PBEsol predicts that substitutional Ga on the In site (12-fold site) in CoIn4 in R-3m (1 out of 28) has a near-Fermi-level density of states (DOS, window half-width ≈ 0.4 eV) of 0.476 states/eV per atom.
HISS gives a (11-20) slab of YSeF in P63/mmc (5.9-Å-thick slab) a calculated energy gap of 3.55 eV.
r2SCAN gives Ti3V2Al in Cmmm an average volume per atom of 15.5 Å³/atom.
optPBE-vdW gives substitutional Sb on the S site (site 1 of 3) in In5Ga3Se5S3 in P3m1 (1 out of 9) (remark: doubtful) a net magnetic moment of the simulation cell (spin only) of 0.124 Bohr magnetons and a maximum local spin moment of 0.026 Bohr magnetons.
r2SCAN predicts that a (110) slab of Ta3Ni2 in I4/mmm (6.7-Å-thick slab) has an average nearest-neighbor distance ⟨dNN⟩ of 2.568 Å, a slab thickness d between the centres of the outermost atoms of 4.612 Å and a minimum atomic pair distance r_min of 2.481 Å.
r2SCAN predicts that a neutral Sb-on-Te antisite defect in USbTe in P4/nmm (24-atom cell, chemical potentials of the pure elements) (remark: doubtful: it includes the strain energy of another functional's geometry) has a ΔEf of 1.35 eV.
PET-OMat-S+D3(BJ) (machine-learned potential) predicts that Zn substituting for Li (4-fold site) in K2Li3I5 in C2/m (1 in 9) has a substitution energy of 2.97 eV.
r2SCAN gives a (10-10) slab of C14 Laves phase KNa2 (6.3-Å-thick slab) a surface energy per unit area of 0.17 J m⁻².
N12-SX predicts that NbIrCuAl in F-43m has a calculated energy gap of 0.51 eV.
TM predicts that a (001) slab of HfTiAuN in Cmcm (8.6-Å-thick slab) has a near-Fermi-level density of states (DOS, window half-width ≈ 0.2 eV) of 0.527 states/eV per atom.
PBEsol gives ordered Hf0.5Zr1.5Pd in P4mm a K0 of 139 GPa.
r2SCAN predicts that the neutral Sn vacancy (site 1 of 2) in MgSn2HgSe4 in P2/m (32-atom cell, chemical potentials of the pure elements) has a ΔEf of 0.41 eV.
PBEsol predicts that NaAuPbSe2 in P2/c has an electron effective mass m* of 0.27 m_0.
r2SCAN predicts that a neutral Ag-on-Cu antisite defect in FrAg2CuSe2 in C2/m (24-atom cell, chemical potentials of the pure elements) has a ΔEf of 0.05 eV.
r²SCAN+rVV10 predicts that substitutional Cd on the Ga site in Sc3Rh4Ga in R-3m (1 out of 4) (remark: doubtful: it includes the strain energy of another functional's geometry) has a substitution energy of 1.04 eV.
PBEsol predicts that a neutral Sb-on-Mg antisite defect in MgCu2SbS4 in I-42m (32-atom cell, chemical potentials of the pure elements) has a ΔEf of 3.23 eV.
PBEsol gives a (010) slab of Rb2AgCl7 in C2/m (10.3-Å-thick slab) a calculated Eg^dir of 0.794 eV.
optB88-vdW gives substitutional Sn on the Ir site in A15 V3Ir (1 out of 8) (remark: doubtful: it includes the strain energy of another functional's geometry) a substitution energy of 2.43 eV.
r2SCAN gives a (100)-cut slab of BaYb2NiO5 (t ≈ 7 Å, outermost Ni atoms replaced with Co) (remark: 4f levels left out) an E_vac − E_CBM of 1.80 eV.
r2SCAN gives a (100) slab of Sr2Cu2CoO2Se2 in I4/mmm (5.8-Å-thick slab) a total magnetic moment per atom of 0.32 μ_B/atom.
PBEsol predicts that a (0001)-cut slab of Sc4Ir2Si (thickness t ≈ 15 Å (ordered-cell indices), Ti substitution at the outermost Sc sites) has an average nearest-neighbor distance ⟨dNN⟩ of 2.659 Å, an out-of-plane distance between the outermost atoms of 12.35 Å and a nearest-neighbor distance between a substituted site and the rest of the film of 2.561 Å.
HSE06 predicts that the neutral Sr vacancy in SrAgVO4 in P21/m (28-atom cell, chemical potentials of the pure elements) (remark: doubtful: it includes the strain energy of another functional's geometry) has a ΔEf of 8.90 eV.
r2SCAN predicts that MoWCo3Pt4 in Cm (remark: doubtful) has a Debye temperature from elastic constants of 367.5 K.
PBEsol predicts that substitutional Si on the As site in ZrPt5As in P4/mmm (1 out of 4) has a substitution energy of -1.68 eV.
PET-OMat-S (machine-learned potential) gives V3Mo5N8 in P-6m2 a K0 of 343 GPa.
HSE12s predicts that the (11-20) surface of HfZrCSb in P-3m1 (6.8 Å film) has an electron work function of 3.80 eV.
PBEsol gives a (100) slab of ScRhCu2 in I4/mmm (7.3-Å-thick slab) an electron work function of 3.81 eV.
PBEsol gives Ba2InGa3O8 in R-3m a heat of formation of -2.00 eV atom⁻¹.
r2SCAN predicts that S substituting for N (site 3 of 7) in Y2Sc3In2N7 in R3m (1 in 21) has a calculated width of the largest electronic gap close to EF of 1.062 eV and a calculated energy of the lowest unoccupied state relative to the highest occupied state of 0.000 eV.
HSE06 predicts that a (100) slab of ScTaO4 in Pmn21 (7.8-Å-thick slab) has a surface energy per unit area of 0.55 J m⁻².
SevenNet-l3i5 (machine-learned potential) predicts that a (100) slab of Ti2Ni2Al in P4/mbm (13.4-Å-thick slab) has a surface energy per unit area of 1.84 J m⁻².
r2SCAN gives a (100)-cut slab of Pd5Ni7 (thickness ≈ 12 Å, indexed as {10-12} in the underlying hexagonal cell) a total magnetic moment per atom of 0.64 μ_B/atom.